Computed values

Crystal  Space group  Functional  Remark  Result
tetragonal BaCa2Ag  P4/mmm  DFT (r2SCAN)  -  Ba 5p orbital occupancy per atom 6.0; occupied Ba 5p band centre relative to EF -14.54 eV; Ag 4d orbital occupancy per atom 9.9; occupied Ag 4d band centre relative to EF -4.96 eV
Sr6Ge2N  P21/c  DFT (r2SCAN)  metallic, and in good metals electrons carry most of the heat  ratio of bulk modulus to shear modulus 1.40; longitudinal sound velocity 3.60 km/s; shear-wave speed cs 2.18 km/s; average speed of sound 2.41 km/s; θD 225 K; κph,min 0.44 W/mK
rhombohedral Ba2Pb(OH)6  R-3  r2SCAN+rVV10  -  energy separation between the two highest valence bands 1.50 eV
tetragonal Ni7Si2Sb  I4/mmm  DFT (r2SCAN)  -  unscreened Drude plasma frequency ħω_p 4.16 eV; smallest eigenvalue of the unscreened plasma frequency tensor 4.09 eV; lowest plasmon frequency 18.65 eV; −ε1/ε2 at 633 nm 0.34; percentage of solar radiation absorbed by an opaque slab 40 %; fraction of daylight transmitted by a 10-nm-thick film 28 %
hexagonal MgAg2In  P63/mmc  DFT (r2SCAN)  -  intraband plasma frequency 6.73 eV; rms band velocity at the Fermi level 12.6 ×10⁵ m/s; ρ0 × λ 14.0 ×10⁻¹⁶ Ω m²; minimum plasma energy ħω_p 6.58 eV; largest principal value of ωp 7.03 eV; product of resistivity and electron mean free path along the most favourable axis 12.8 ×10⁻¹⁶ Ω m²
monoclinic SrRuO4F  C2/m  DFT (r2SCAN)  -  average Bader charge of Sr 1.72 e; average Bader charge of Ru 2.34 e; average Bader charge of O -0.81 e; average Bader charge of F -0.81 e
hexagonal La3Pd2CuAl3  P-62m  DFT (r2SCAN)  -  modulus of the palladium nuclear quadrupole coupling e²Qq/h 254 MHz; highest NQR transition frequency for Pd 76.3 MHz; Vzz at the Cu nucleus -1.77 ×10²¹ V/m²; asymmetry parameter of the electric field gradient at Cu 0.00; modulus of the copper nuclear quadrupole coupling e²Qq/h 9.40 MHz; highest NQR transition frequency for Cu 4.70 MHz
Hf3ZrCN3  Pm-3m  DFT (r2SCAN)  -  Vzz at the Hf nucleus -21.1 ×10²¹ V/m²; asymmetry parameter of the electric field gradient at Hf 0.00; modulus of the hafnium nuclear quadrupole coupling e²Qq/h 1720 MHz; highest NQR transition frequency for Hf 369 MHz; Vzz at the Zr nucleus 0.00 ×10²¹ V/m²; Vzz at the C nucleus 0.00 ×10²¹ V/m²
rhombohedral La4Ni2InB6  R-3m  DFT (r2SCAN)  -  average atomic basin volume of lanthanum from Bader analysis 22.4 Å^3; average atomic basin volume of nickel from Bader analysis 13.9 Å^3; average atomic basin volume of indium from Bader analysis 37.7 Å^3; average atomic basin volume of boron from Bader analysis 8.6 Å^3
rhombohedral MgCrV3S8  R3m  DFT (r2SCAN)  -  net magnetization 0.54 μB per atom
InSnSe2  R-3m  r2SCAN+rVV10  -  bulk modulus K 58 GPa
orthorhombic Ca3Pt  Cmcm  r2SCAN+rVV10  -  bulk modulus K 30 GPa